Simulation summary

We ran r²SCAN on Na2Sb2Se3S (Pm) (remark: doubtful) and found that its orientationally averaged effective hole mass (harmonic average) is 0.941 m_0. We ran mTASK on a sheet of SnPt2O6 (C2/m) (1 layer) and found that its ionization potential (IP) is 7.01 eV. When the Co2Al3(10-11) surface (R-3m) (9.4 Å thin film) is calculated with r²SCAN, the surface energy γ is 1.49 J/m². When Mn substituting for Zn in ZnSiO3 (Ibam) (1 in 8) is calculated with HSE, the cell length a is 9.435 angstrom, the length of lattice vector b is 10.91 angstrom, the lattice parameter c is 5.481 angstrom, the average bond length at the dopant site (4 nearest neighbors) is 2.014 angstrom and the atomic volume change ΔΩ/Ω0 is 0.674 %. When Al3Ga2NP4 (Imm2) is calculated with PET-MAD-S 1.6 (machine-learned potential), the heat of formation is -0.61 eV per atom. When the (001) surface of Ni8Sn2Sb (Immm) (16.4 Å film) is calculated with DFT-LDA, the electronic density of states near the Fermi level (within about 0.2 eV) is 0.765 states/eV per atom. We ran rev-vdW-DF2 on NbSn2Te4Se2 (C2/m) (remark: doubtful: it includes the strain energy of another functional's geometry) and found that its heat of formation is -0.23 eV per atom. We ran HSEsol on substitutional lithium in hexagonal diamond Si (substituted fraction x = 1/48) (remark: doubtful) and found that its total magnetic moment per cell is 1 μ_B. When a neutral Ta vacancy in Ba3Ta2O7 (I4/mmm) (24-atom cell) is calculated with GGA-PBEsol, the electronic density of states near the Fermi level (within about 0.4 eV) is 0.351 states/eV per atom. When Ca3Co4Ga2 (C2/m) is calculated with PET-OMat-S (machine-learned potential), the VRH shear modulus G is 25.99 GPa, the aggregate Young's modulus Y (VRH) is 68.63 GPa, the Voigt-Reuss-Hill Poisson ratio ν_VRH is 0.320, the longitudinal acoustic velocity (polycrystalline average) is 4.513 km/s, the polycrystalline transverse sound velocity is 2.320 km/s and the Debye temperature from elastic constants is 290.2 K. We ran PET-OMAD-S (machine-learned potential) on CaAuBiSe3 (P21/m) and found that its volume per atom is 24.6 Å3/atom. We ran HSE on the Zr2NbCN2(001) surface (I4/mmm) (13.7 Å thin film) and found that its electron work function is 2.22 eV. We ran GGA-PBEsol on the RbO4Br(100) surface (Pnma) (9.4 Å thin film) and found that its electron affinity (EA) is 3.87 eV. We ran r2SCAN+SOC on a neutral Al-on-Sc antisite in ScPt6Al (P4/mmm) (32-atom cell, from the pure elements) (remark: doubtful: it includes the strain energy of another functional's geometry) and found that its defect formation energy is 1.73 eV. We ran PBEsol+U on the NaFeO6I(11-20) surface (P312) (7.5 Å thin film) and found that its ionization potential (IP) is 6.73 eV. When the (0001) surface of Pt3Ag2 (R-3m) (11.7 Å film) is calculated with TM, the electronic density of states near the Fermi level (within about 0.2 eV) is 0.517 states/eV per atom. When the ZnGeO3 ilmenite(10-11) surface (12.4 Å thin film) is calculated with GGA-PBEsol, the surface energy γ is 1.43 J/m². We ran N12-SX on a 2D sheet of LaH2I (P-3m1) (layer count 2) and found that its computed band gap is 3.05 eV. When the (100) surface of LaPtGa2 (Cmcm) (8.7 Å film) is calculated with r²SCAN, the electronic density of states near the Fermi level (within about 0.2 eV) is 0.646 states/eV per atom. When a (0001) thin film of CoNi2 (~12 Å slab cut parallel to the {111} planes of the cubic parent structure) is calculated with DFT-LDA, the net magnetic moment μ is 1.02 Bohr magnetons per atom. When a 2D sheet of MoTe2 (P-6m2) (1-layer) is calculated with HSE, the ionization potential (IP) is 5.17 eV. Experiment gives MoTe2 (P63/mmc) an ionisation energy of 4.9 eV ((0001) face, photoemission). When the HfTiNbN3(11-20) surface (P3m1) (9.3 Å thin film) is calculated with BLYP, the electronic density of states near the Fermi level (within about 0.2 eV) is 0.490 states/eV per atom. When Pt6Zn2Pb3Sb (Pm) is calculated with SevenNet-l3i5 (machine-learned potential) (remark: doubtful: it relaxed to a cell whose proportions differ from the given one's by over 8%), the polycrystalline transverse sound velocity is 1.343 km/s and the Debye temperature from elastic constants is 164.9 K. When La5As4S (I4/mmm) is calculated with r²SCAN, the electronic density of states near the Fermi level (within about 0.2 eV) is 0.238 states/eV per atom. When a neutral tellurium vacancy (site 2 of 4) in a sheet of ReTe2 (36-atom cell, Te-rich growth conditions) is calculated with GGA-PBEsol, the defect formation energy is 3.07 eV. We ran DFT-LDA on the Ni2B(001) surface (Pnma) (12.5 Å thin film) (remark: doubtful: it includes the strain energy of another functional's geometry) and found that its surface energy γ is 2.62 J/m². When MgZn2S2Se (Imm2) is calculated with GGA-PBEsol, the computed minimum vertical band gap is 2.003 eV. We ran r2SCAN+D3(BJ) on NbSnS2Se2 (P-3m1) and found that its cell length a is 3.582 angstrom and its lattice parameter c is 12.09 angstrom. We ran TM on Ca5Y3S8 (R-3m) and found that its electronic density of states near the Fermi level (within about 0.4 eV) is 0.272 states/eV per atom. When the La2PdNiCu(010) surface (P21/m) (8.3 Å thin film) is calculated with r²SCAN, the electron work function is 2.82 eV. When Mg7Sn (I4/mmm) is calculated with BEEF-vdW, the electronic density of states near the Fermi level (within about 0.2 eV) is 0.373 states/eV per atom. When TiCrP8 (C2) is calculated with AM05 (remark: doubtful: it includes the strain energy of another functional's geometry), the E_mix (ref. CrP4 and TiP4, both C2/c) is 26.36 meV atom⁻¹.